Calculated properties

CsVSSe2 [P-1] | LDA | density of states within about 0.4 eV of the Fermi energy 0.352 states/eV per atom | spin polarization ratio near the Fermi energy -8.76 % | highest spin magnetic moment among all atomic sites 0.410 μB
orthorhombic molybdenum aluminum gallium antimonide Mo3AlGa2Sb3 [Fmm2] | PBEsol | density of states within about 0.4 eV of the Fermi energy 0.233 states/eV per atom | G_VRH 119.8 GPa | aggregate Young's modulus Y (VRH) 285.7 GPa | frequency of the highest optical mode at Γ in the computed cell 325.9 cm^-1 | mixing enthalpy with respect to I4mm MoAlSb and I4mm MoGaSb 1.589 meV atom⁻¹ | VRH Poisson's ratio 0.193
orthorhombic Ti-Zn-Pt compound Ti4ZnPt [Cmmm] | HSE06 | density of states within about 0.4 eV of the Fermi energy 0.581 states/eV per atom | frequency of the highest optical mode at Γ in the computed cell 318.7 cm^-1 | mixing enthalpy with respect to I4/mmm Ti2Pt and I4/mmm Ti2Zn -0.771 meV atom⁻¹
VTe4 [C2/c] | TM | density of states within about 0.4 eV of the Fermi energy 0.338 states/eV per atom | spin polarization ratio near the Fermi energy 10.36 % | highest spin magnetic moment among all atomic sites 1.287 μB
Pt [Fm-3m] | PBEsol | density of states within about 0.4 eV of the Fermi energy 1.520 states/eV per atom | G_VRH 66.08 GPa | aggregate Young's modulus Y (VRH) 184.2 GPa | single-crystal elastic constant C11 360.4 GPa | single-crystal elastic constant C12 254.9 GPa | single-crystal elastic constant C44 76.85 GPa; vs experiment: shear modulus 61 GPa (polycrystal, 291 K, pure, cast), Young's modulus 170 GPa (fcc), C11 347 GPa (cubic, single crystal, 298 K), C12 250.7 GPa (cubic, single crystal), C44 76 GPa (fcc)
Zr4C3P [Pm-3m] | LAK | density of states within about 0.4 eV of the Fermi energy 0.205 states/eV per atom
monoclinic scandium hafnium titanium phosphide Sc3HfTi2P6 [C2/m] | r2SCAN | density of states within about 0.4 eV of the Fermi energy 0.431 states/eV per atom
Sr5CaAg4Li2 [C2/m] | r2SCAN | density of states within about 0.4 eV of the Fermi energy 0.748 states/eV per atom
orthorhombic lead silicide Pb3Si5 [Pmm2] | HSE12s | density of states within about 0.4 eV of the Fermi energy 0.180 states/eV per atom | frequency of the highest optical mode at Γ in the computed cell 460.1 cm^-1
Hf2Zr4Ni5Ru [I4mm] | HSEsol | density of states within about 0.4 eV of the Fermi energy 0.693 states/eV per atom
CaCo2B2N [I4/mmm] | PBEsol | density of states within about 0.4 eV of the Fermi energy 0.667 states/eV per atom | spin polarization ratio near the Fermi energy -27.34 % | highest spin magnetic moment among all atomic sites 0.295 μB
orthorhombic hafnium nickel silicide HfNi2Si2 [Fmmm] | LAK | density of states within about 0.4 eV of the Fermi energy 0.529 states/eV per atom